DFT results

Pca2_1 Hf₀.₅Zr₀.₅O₂ (100) slab in vacuum (6 cation layers), polarization parallel to c, Hf–Zr alternating plane stacking, 1 by 2 cell, uncovered surfaces, 1 Ca for Hf with 1 O vacancy per 51 Å² of cell area, dopants mid-slab
functional: r²SCAN on r²SCAN+rVV10 geometries
remark: not checked against measurements; the doped film is only metastable; includes a rearrangement of a face
solution energy (taking up rock-salt CaO and giving off monoclinic HfO2): 1.190 eV per Ca

a free-standing (101) film of 6 cation layers cut from tetragonal (P42/nmc) ZrO2, indexed on a 3.6 × 3.6 × 5.2 Å cell, bare, doped with 1 Ca for Zr and 1 O vacancy per 45 Å² cell, dopants in the outermost cation layer
functional: r²SCAN+rVV10
remark: not checked against measurements
solution energy (taking up rock-salt CaO and giving off monoclinic ZrO2): -1.303 eV per Ca
change on doping in the vacuum-level step (face near the dopants minus far face): -0.53 eV